Calculated properties

compound	symmetry	theory	remark	conduction-band effective mass [m0]
Sb2OS2	C2/m	rev-vdW-DF2	doubtful	0.37
monoclinic YSc2Al3N6	P2/m, No. 10	mBJ	-	0.41